a free-standing (110) film of 6 cation layers cut from tetragonal (P42/nmc) Hf0.5Zr0.5O2, indexed on a 3.6 × 3.6 × 5.2 Å cell, Hf and Zr in alternate planes, in-plane lattice relaxed, with areas as cut, bare by LDA on r2SCAN+rVV10 geometries (remark: not checked against measurements) -> surface energy (mean of both faces) 2.00 J/m², energy with respect to the bulk monoclinic (P21/c) phase 630.2 meV per cation, energy of the uncleaved crystal above the bulk monoclinic phase (space group P21/c) 84.7 meV per cation, absolute difference in E_vac between the top and bottom surfaces 0.01 eV
unsupported 5-cation-layer HfO2 (111) slab cleaved from the monoclinic P21/c phase, with 1 × (3 O replaced by 2 N) on each face per 49 Å² cell by one-shot HSE06 on r2SCAN+rVV10 orbitals and geometries (remark: not checked against measurements) -> surface energy (mean of both faces, relative to the crystal and free NH3 and H2O at 0 K) 2.99 J/m², relative energy (references: monoclinic P21/c bulk, free NH3 and free H2O, 0 K) 908.0 meV per cation, reaction energy per 3 O replaced by 2 N in the bare film, consuming NH3 and releasing H2O (negative if favorable) 4.983 eV, ionisation potential shift relative to the clean slab (measured from the bulk valence band maximum, averaged over the two faces) -0.72 eV
a free-standing (110) film of 4 cation layers cut from anatase (I41/amd) TiO2, bare by HSE06 on r2SCAN+rVV10 geometries (remark: not checked against measurements) -> surface energy (mean of both faces) 1.06 J/m², absolute difference in E_vac between the top and bottom surfaces 0.00 eV
unsupported w-GaN(0001) film (P6_3mc, 6 cation layers), 2×2 cell, with 3 × (Cl⁻ added on the positive face and H⁺ added on the negative face) per 35 Å² cell by LDA on r2SCAN+rVV10 geometries (remark: not checked against measurements) -> surface energy (mean of both faces, relative to the crystal and free HCl at 0 K) -0.12 J/m², formation energy from bulk wurtzite (P63mc) and free HCl molecules at 0 K -22.3 meV per cation, HCl uptake energy of the bare film, normalised to the number of charge pairs placed on its faces (negative if favourable) -4.890 eV
a free-standing (100) film of 6 cation layers cut from polar orthorhombic (Pca21) ZrO2, polar axis c, 1×2 cell, bare by one-shot HSE06 on r2SCAN+rVV10 orbitals and geometries (remark: not checked against measurements) -> surface energy (mean of both faces) 1.37 J/m², energy with respect to the bulk monoclinic (P21/c) phase 429.8 meV per cation, energy of the uncleaved crystal above the bulk monoclinic phase (space group P21/c) 62.4 meV per cation
a free-standing (10-10) film of 3 cation layers cut from hexagonal (P-3m1) La2O3, indexed on a 3.9 × 3.9 × 6.1 Å cell, bare by r2SCAN on r2SCAN+rVV10 geometries (remark: not checked against measurements) -> surface energy (mean of both faces) 1.45 J/m², energy relative to the bulk hexagonal (P-3m1) phase 722.2 meV per cation, absolute difference in E_vac between the top and bottom surfaces 0.01 eV
9-cation-layer CeO2(110) slab (fluorite, Fm-3m) in vacuum, bare by PBEsol on r2SCAN+rVV10 geometries (remark: not checked against measurements) -> surface energy (mean of both faces) 1.16 J/m², energy relative to the bulk cubic (fluorite, Fm-3m) phase 333.9 meV per cation, absolute difference in E_vac between the top and bottom surfaces 0.00 eV
a free-standing (0001) film of 3 cation layers cut from wurtzite (P63mc) AlN, 2×2 cell, with 3 × (OH⁻ added on the positive face and H⁺ added on the negative face) per 33 Å² cell by one-shot HSE06 on r2SCAN+rVV10 orbitals and geometries (remark: not checked against measurements) -> surface energy (mean of both faces, relative to the crystal and free H2O at 0 K) -0.07 J/m², formation energy from bulk wurtzite (P63mc) and free H2O molecules at 0 K -22.6 meV per cation
TiAl3(110) (No. 139), outer planes as cut: Al2/AlTi/Al2/AlTi at depths of 0.0/1.4/2.7/4.1 Å, axes: 3.8 × 3.8 × 8.6 Å by r2SCAN+rVV10//rev-vdW-DF2 (remark: not checked against measurements) -> surface energy (at mid-range chemical potentials) 1.59 J/m²
MoSi2, (2 1 -1)-oriented surface, C11b structure, unreconstructed, vicinal to (110), third lowest-energy edge termination in PBEsol at midway chemical potentials, whose least coordinated atom is Mo with 5 neighbours, with 1 fewer Si atom per period than the crystal and its terraces would have by r2SCAN+rVV10 on rescaled PBEsol geometries (remark: not checked against measurements) -> surface energy (chemical potentials midway between the pure elements' limits) 3.31 J/m²